Computed values

| crystal | symmetry | system | theory | remark | result |
|---|---|---|---|---|---|
| triclinic CuMnO2 | P-1 | - | DFT-PBE | doubtful | reciprocal of the direction-averaged inverse hole effective mass 3.159 m_0 |
| tetragonal ordered W0.5Mo0.5O3 | P4/n | -0.75% uniaxial strain along [100] | vdW-DF-cx | doubtful | reciprocal of the direction-averaged inverse hole effective mass 1.128 m_0 |
| cubic KBiTi2O6 | Fm-3m | at 6 GPa | PBE+SOC | doubtful | reciprocal of the direction-averaged inverse hole effective mass 1.474 m_0 |
| rhombohedral YIn2AlO6 | R3 | +1.6% uniaxial strain along [0001], other dimensions held | DFT-PBE | - | reciprocal of the direction-averaged inverse hole effective mass 2.432 m_0; strain energy 2.168 meV per atom; uniaxial stress (tension positive) 3.417 GPa |